Within PBEsol, AlCrF6 (R-3) is found to have an elastic constant C44 of 71.97 GPa, a largest spin moment on one atom of 2.502 μB, a Poisson's ratio (Hill average) of 0.040, a longitudinal speed of sound in a polycrystal of 5.497 km/s, a transverse speed of sound in a polycrystal of 3.806 km/s and an elastic Debye temperature of 547.7 K. RhSi2 (Fm-3m) was studied in vdW-DF2, where its elastic constant C44 equals 8.08 GPa, its Drude plasma energy (mean over directions) equals 6.021 eV, its resistivity times mean free path, ρλ (mean over directions) equals 11.09 10⁻¹⁶ Ω m², its Poisson's ratio (Hill average) equals 0.471, its longitudinal speed of sound in a polycrystal equals 4.841 km/s and its transverse speed of sound in a polycrystal equals 1.126 km/s. Within PBEsol, Hg2Pb3SeTe4 (R-3m) is found to have an elastic constant C44 of 10.50 GPa, a Poisson's ratio (Hill average) of 0.396, a longitudinal speed of sound in a polycrystal of 2.703 km/s, a transverse speed of sound in a polycrystal of 1.123 km/s and an elastic Debye temperature of 122.1 K. PbSnZnBeSb4 (I-4) was studied in PET-OMat-S (machine-learned potential), where its elastic constant C44 equals 28.07 GPa, its Poisson's ratio (Hill average) equals 0.282, its longitudinal speed of sound in a polycrystal equals 3.446 km/s, its transverse speed of sound in a polycrystal equals 1.898 km/s and its elastic Debye temperature equals 199.8 K.